First-principles data

## La2AlSi2 (Pbam)
r²SCAN results
shortest Si–Si bond length: 2.38 Å
distance between the nearest aluminum and silicon atoms: 2.78 Å
distance between the nearest lanthanum and silicon atoms: 3.06 Å

## Au<sub>5</sub>PdZr<sub>6</sub> (C2/m)
r²SCAN results
distance between the nearest zirconium and gold atoms: 2.90 Å
distance between the nearest zirconium and palladium atoms: 2.94 Å

## In<sub>2</sub>Mg (Cmcm)
r²SCAN results
distance between the nearest magnesium and indium atoms: 3.12 Å

## Tl<sub>4</sub>As<sub>2</sub>O<sub>7</sub> (P-3m1)
r²SCAN results
distance between the nearest arsenic and oxygen atoms: 1.67 Å
distance between the nearest thallium and oxygen atoms: 2.48 Å

## FeBe5 (F-43m)
r²SCAN results
shortest Be–Be bond length: 2.07 Å
distance between the nearest iron and beryllium atoms: 2.43 Å

## Sn<sub>2</sub>MgBa (Pnma)
r²SCAN results
distance between the nearest magnesium and tin atoms: 2.85 Å
distance between the nearest barium and tin atoms: 3.58 Å

## AgPt<sub>4</sub>Fe (P4/mmm)
r²SCAN results
distance between the nearest iron and platinum atoms: 2.66 Å
shortest Ag–Ag bond length: 2.75 Å
shortest Pt–Pt bond length: 2.75 Å

## RbAgTiTe3 (P21/m)
r2SCAN+rVV10 results
distance between the nearest titanium and tellurium atoms: 2.71 Å
distance between the nearest silver and tellurium atoms: 2.75 Å
distance between the nearest rubidium and tellurium atoms: 3.60 Å

## RbSrTiCl6 (Cc)
r2SCAN+U+rVV10 results
distance between the nearest titanium and chlorine atoms: 2.41 Å
distance between the nearest strontium and chlorine atoms: 2.95 Å
distance between the nearest rubidium and chlorine atoms: 3.15 Å

## Nb11Co4Ir9 (Cmmm)
r²SCAN results
distance between the nearest niobium and cobalt atoms: 2.49 Å
distance between the nearest niobium and iridium atoms: 2.62 Å
distance between the nearest cobalt and iridium atoms: 2.64 Å
shortest Nb–Nb bond length: 2.69 Å

## Bi<sub>2</sub>Si<sub>2</sub>O<sub>7</sub> (C2/m)
r²SCAN results
distance between the nearest silicon and oxygen atoms: 1.62 Å
distance between the nearest bismuth and oxygen atoms: 2.29 Å

## NiZrHf (Ima2)
r²SCAN results
shortest Ni–Ni bond length: 2.62 Å
distance between the nearest hafnium and nickel atoms: 2.72 Å
distance between the nearest zirconium and nickel atoms: 2.74 Å

## SrAgNaBr<sub>4</sub> (Imma)
r2SCAN+rVV10 results
distance between the nearest silver and bromine atoms: 2.65 Å
distance between the nearest sodium and bromine atoms: 2.92 Å
distance between the nearest strontium and bromine atoms: 3.01 Å

## NaH2I (Pmmn)
r2SCAN+rVV10 results
shortest H–H bond length: 0.74 Å
distance between the nearest sodium and iodine atoms: 3.15 Å

## AuPd<sub>2</sub>V (Cmcm)
r²SCAN results
distance between the nearest vanadium and palladium atoms: 2.73 Å
distance between the nearest palladium and gold atoms: 2.74 Å

## Y<sub>5</sub>PSe<sub>5</sub> (C2/m)
r2SCAN+rVV10 results
distance between the nearest yttrium and phosphorus atoms: 2.77 Å
distance between the nearest yttrium and selenium atoms: 2.79 Å

## SnGe<sub>2</sub>Te<sub>3</sub> (P-3m1)
r2SCAN+rVV10 results
distance between the nearest germanium and tellurium atoms: 2.99 Å
distance between the nearest tin and tellurium atoms: 3.12 Å

## Ce3Mn2P2N3 (I4/mmm)
r²SCAN results
distance between the nearest phosphorus and nitrogen atoms: 1.72 Å
distance between the nearest manganese and phosphorus atoms: 2.27 Å
distance between the nearest cerium and nitrogen atoms: 2.38 Å

## antiperovskite GaCo<sub>3</sub>N
r²SCAN results
distance between the nearest cobalt and nitrogen atoms: 1.86 Å
distance between the nearest cobalt and gallium atoms: 2.63 Å

## ZrTa4Nb5 (P4/mmm)
r²SCAN results
distance between the nearest tantalum and niobium atoms: 2.83 Å
distance between the nearest zirconium and niobium atoms: 3.00 Å

## In<sub>4</sub>CuZr<sub>5</sub> (P4/mmm)
r²SCAN results
distance between the nearest zirconium and copper atoms: 2.84 Å
shortest In–In bond length: 3.13 Å
distance between the nearest zirconium and indium atoms: 3.13 Å
shortest Zr–Zr bond length: 3.13 Å

## Mo<sub>4</sub>ErRb<sub>5</sub>O<sub>16</sub> (P2/c)
r²SCAN results
distance between the nearest molybdenum and oxygen atoms: 1.74 Å
distance between the nearest erbium and oxygen atoms: 2.21 Å
distance between the nearest rubidium and oxygen atoms: 2.74 Å

## SnMoV<sub>4</sub> (Cmmm)
r²SCAN results
shortest V–V bond length: 2.55 Å
distance between the nearest vanadium and molybdenum atoms: 2.72 Å
distance between the nearest vanadium and tin atoms: 2.74 Å

## Ru<sub>2</sub>TaP (Pnma)
r²SCAN results
distance between the nearest ruthenium and phosphorus atoms: 2.28 Å
distance between the nearest tantalum and phosphorus atoms: 2.68 Å

## NbLiO<sub>3</sub> (Amm2)
r²SCAN results
distance between the nearest niobium and oxygen atoms: 1.79 Å
distance between the nearest lithium and oxygen atoms: 2.02 Å

## PaS<sub>3</sub> (P2<sub>1</sub>/m)
r2SCAN+rVV10 results
shortest S–S bond length: 2.13 Å
distance between the nearest protactinium and sulfur atoms: 2.61 Å

## KMnAsCl6 (P312)
r2SCAN+U+rVV10 results
distance between the nearest arsenic and chlorine atoms: 2.50 Å
distance between the nearest manganese and chlorine atoms: 2.53 Å
distance between the nearest potassium and chlorine atoms: 3.08 Å

## K2MoBr6 (I4/m)
r2SCAN+U+rVV10 results
distance between the nearest molybdenum and bromine atoms: 2.53 Å
distance between the nearest potassium and bromine atoms: 3.39 Å

## Ir<sub>3</sub>BaGe<sub>2</sub> (P6/mmm)
r²SCAN results
distance between the nearest iridium and germanium atoms: 2.52 Å
distance between the nearest barium and germanium atoms: 3.37 Å

## MoNb<sub>2</sub>Zr (Immm)
r²SCAN results
distance between the nearest niobium and molybdenum atoms: 2.74 Å
distance between the nearest zirconium and molybdenum atoms: 2.89 Å

## Sr2Ca(AsO4)2 (R-3m)
r²SCAN results
distance between the nearest arsenic and oxygen atoms: 1.66 Å
distance between the nearest strontium and oxygen atoms: 2.33 Å
distance between the nearest calcium and oxygen atoms: 2.52 Å

## GaRbFr<sub>2</sub>F<sub>6</sub> (Fm-3m)
r²SCAN results
distance between the nearest gallium and fluorine atoms: 1.91 Å
distance between the nearest rubidium and fluorine atoms: 2.71 Å
distance between the nearest francium and fluorine atoms: 3.29 Å